Computed values

crystal & space group & system & theory & net moment change per monovacancy (ΔM$_{vac}$) [μB] \\
\hline
NiCoMn$_{2}$Ge$_{2}$ & #11 & neutral Co-site vacancy (VCo) & r2SCAN meta-GGA & -1.33 \\
MgZn4Al6TiO16 & R-3m & neutral O vacancy & r2SCAN meta-GGA & 0.00 \\
AgBa$_{2}$Li$_{2}$AsTe$_{2}$ & #194 & neutral Te-site vacancy (VTe) & r²SCAN+rVV10 & 0.00 \\
Sr3Sc2N4 & C2/c & neutral N vacancy & r2SCAN meta-GGA & 1 \\
Ir$_{3}$Th$_{3}$O$_{11}$ & #201 & neutral O-site vacancy (VO) & r2SCAN meta-GGA & -0.04 \\
Al$_{3}$CuNi$_{2}$ & #164 & neutral Cu-site vacancy (VCu) & r2SCAN meta-GGA & 0.00 \\
Zn$_{2}$OSe & #122 & neutral Zn-site vacancy (VZn) & r2SCAN meta-GGA & 0.00 \\
V$_{2}$InLi$_{3}$O$_{8}$ & #1 & neutral O-site vacancy (v$_\text{O}$) & r2SCAN meta-GGA & 0.00 \\
Al$_{3}$Ga$_{35}$CdN$_{39}$ & #146 & neutral N-site vacancy (VN) & r2SCAN meta-GGA & 0.00 \\
MnCdTe$_{2}$ & #115 & neutral Te-site vacancy (VTe) & r²SCAN+rVV10 & 0.00 \\
zinc orthotellurate (Zn$_{3}$TeO$_{6}$) & #148 & neutral O-site vacancy (VO) & r2SCAN meta-GGA & 0.00 \\
Mo3Co2AsN & Fd-3m & neutral N vacancy & r2SCAN meta-GGA & 0.34 \\
Ta$_{2}$BiAg$_{3}$Cs$_{6}$Te$_{12}$ & #15 & neutral Ag-site vacancy (VAg) & r²SCAN+rVV10 & 0.00 \\
Rb2Ni2C6O15 & R-3c & neutral O vacancy & r²SCAN+U & 0.00 \\
K2Ni2Si2O7 & P-31m & neutral O vacancy & r²SCAN+U & 0.00 \\
Cd7I12 & P2/m & neutral Cd vacancy & r²SCAN+rVV10 & 0.00 \\